Simulation summary

Q: What does DFT-r2SCAN give for the (130) surface of LiCr4N5 (I4/m)?
A: The specific surface energy is 1.23 J/m^2.

Task: estimate the DFT-r2SCAN result for the (0001) surface of AgSc(CO3)2 (P63/m) (another cut) (remark: may be polar).
Answer: specific surface energy 0.85 J/m^2